DFT results

According to r²SCAN+rVV10, C13H8Co2MoO7 (P-1) has an energy above hull (E_hull) of 343 meV per atom, a cohesive energy (E_coh) of 5.36 eV/atom and a theoretical density of 2.44 g/cm³. According to r²SCAN, Ca2Cu3Al (P63/mmc) has an average Bader volume of Ca of 13.8 Å3, an average Bader volume of Cu of 21.0 Å3 and an average Bader volume of Al of 17.5 Å3. At the r²SCAN level, Sc4GeTe2Se (P2/m) shows a volume-normalized absorption cross section of a small nanosphere in water (400–700 nm) of 16 μm²/μm³ and a volume-normalized absorption cross section of a small nanosphere in water (700–1350 nm) of 9.4 μm²/μm³. According to r²SCAN, Sc2Ru2Ga (P4/mbm) has an average Bader volume of Sc of 11.0 Å3, an average Bader volume of Ru of 23.0 Å3 and an average Bader volume of Ga of 18.0 Å3. At the r²SCAN+rVV10 level, Rb2KOBr (P4/mmm) shows an electron effective mass of 0.38 m0. At the r²SCAN+U level, CaCr3(P2O7)2 (P21/c) shows an energy above hull (E_hull) of 59 meV per atom and a theoretical density of 3.49 g/cm³. According to r²SCAN, PdPtZn2 (P4/mmm) has a Zn quadrupolar coupling constant CQ (absolute value) of 6.02 MHz and a highest Zn NQR frequency of 1.81 MHz. At the r²SCAN level, YCu8Zn4 (I4/mmm) shows an average Bader volume of Y of 14.9 Å3, an average Bader volume of Cu of 13.7 Å3 and an average Bader volume of Zn of 12.8 Å3. At the r²SCAN level, Ba2ScO3Br (P4/nmm) shows a bulk modulus divided by modulus of rigidity of 1.54, a longitudinal speed of sound of 4.33 km s⁻¹, a transverse wave speed cT of 2.55 km s⁻¹, an average speed of sound of 2.83 km s⁻¹, a Debye temperature of 312 K and a minimum lattice thermal conductivity of 0.72 W/mK. According to r²SCAN, LiGeSe2 (P-1) has an average partial charge on lithium by Bader partitioning of 0.91 e, an average partial charge on germanium by Bader partitioning of 0.77 e and an average partial charge on selenium by Bader partitioning of -0.84 e. At the r²SCAN level, La5Ir3Al2 (I213) shows a magnetic moment per atom of 0.08 μB/atom. At the r²SCAN+rVV10 level, Rb2AgAuCl6 (I4/mmm) shows an average partial charge on rubidium by Bader partitioning of 0.89 e, an average partial charge on silver by Bader partitioning of 0.71 e, an average partial charge on gold by Bader partitioning of 0.78 e and an average partial charge on chlorine by Bader partitioning of -0.55 e. According to r²SCAN, Ga8Al3 (C2/m) has a (ρλ)_max (worst transport axis) of 6.92 ×10⁻¹⁶ Ω m². According to r²SCAN, Ca2GaTaO6 (C2/m) has a volume of 11.5 Å³/atom. According to r²SCAN, Zr2Ti2Co2In5 (P2/m) has an average Bader volume of Zr of 15.2 Å3, an average Bader volume of Ti of 12.2 Å3, an average Bader volume of Co of 16.9 Å3 and an average Bader volume of In of 24.3 Å3. At the r²SCAN level, Ba2InGa7 (P-4m2) shows a Ga 4s PDOS per atom integrated over occupied states of 1.1, an occupied Ga 4s band center relative to the Fermi level of -6.37 eV, a Ga 4p PDOS per atom integrated over occupied states of 2.3 and an occupied Ga 4p band center relative to the Fermi level of -3.18 eV. According to r²SCAN, Y2Al3Ge2 (C2/m) has a (ρλ)_max (worst transport axis) of 23.5 ×10⁻¹⁶ Ω m². According to r²SCAN shifted to the HSE06 gap, YbTiSbO6 (P312) has an index of refraction at 589 nm for light polarized perpendicular to the c-axis of 1.96 and a refractive index along the c axis at 589 nm of 1.88. At the r²SCAN level, Ca6AuN3 (P21/m) shows a volume of 20.7 Å³/atom. According to r²SCAN+U, ZnMnTi(PO4)3 (Cc) has a dNN(P–O) of 1.49 Å, a dNN(Ti–O) of 1.86 Å, a dNN(Mn–O) of 1.87 Å and a dNN(Zn–O) of 2.04 Å. At the r²SCAN level, FeTc2O8 (C2/m) shows an avg. spin mag. moment per Fe (own + induced) of 3.98 μB. According to r²SCAN, Ba2CaAu4Ge3 (P-4m2) has an ε1 at 633 nm of 3.3 and a dielectric loss factor ε″ at 633 nm wavelength of 21. At the r²SCAN level, Pd8Ge (I4/mmm) shows a bare conduction-electron plasma energy Ep of 5.23 eV, a smallest eigenvalue of the unscreened plasma frequency tensor of 5.08 eV, a plasmonic figure of merit −ε′/ε″ at 633 nm of 0.63, a solar absorptance at zero transmittance of 28 %, a T_lum (film thickness 10 nm) of 24 % and an average interband ε₂ between 800 and 2500 nm of 53. At the r²SCAN level, double perovskite Sr2ScReO6 shows a formation enthalpy of -2.95 eV/atom. At the r²SCAN+rVV10 level, Ra(PF6)2 (P1) shows a radium electric field gradient (Vzz) of 11.5 ×10²¹ V/m² and a ηQ(Ra) of 0.46. According to r²SCAN, Mo2Ga2Al7 (C2/m) has a volume of 15.9 Å³/atom. At the r²SCAN level, LaYRu2Zn (Imm2) (remark: metallic, and in good metals electrons carry most of the heat) shows a bulk modulus divided by modulus of rigidity of 3.46, a longitudinal speed of sound of 4.18 km s⁻¹, a transverse wave speed cT of 1.91 km s⁻¹, an average speed of sound of 2.15 km s⁻¹, a Debye temperature of 233 K and a minimum lattice thermal conductivity of 0.59 W/mK. According to r²SCAN+U, FeAs2O7 (C2) has a (ρλ)_max (worst transport axis) of 88.4 ×10⁻¹⁶ Ω m² and a spin polarization of the current of 100 %. At the r²SCAN level, Y6Fe2Sn (Immm) shows a magnetic moment per atom of 0.20 μB/atom. According to r²SCAN, HfNb2Ga2 (P4/mbm) has a modulus of rigidity of 107 GPa, a Young's modulus of elasticity of 262 GPa, a Poisson's coefficient ν of 0.23, a theoretical density of 9.61 g/cm³, a bulk modulus of 161 GPa and a universal elastic anisotropy index of 0.17. At the r²SCAN level, Mn3RhS6 (R-3) shows an average partial charge on manganese by Bader partitioning of 1.31 e, an average partial charge on rhodium by Bader partitioning of 0.59 e and an average partial charge on sulfur by Bader partitioning of -0.75 e. At the r²SCAN level, Sr3Pt3Zn2 (Cmcm) shows an ε″ (interband, 3 eV) of 9.9 and an ε″ (interband, 5 eV) of 4.7.